r²SCAN+rVV10 run on Cu2MoSe4 (I-42m) finished: electron effective mass = 1.65 electron masses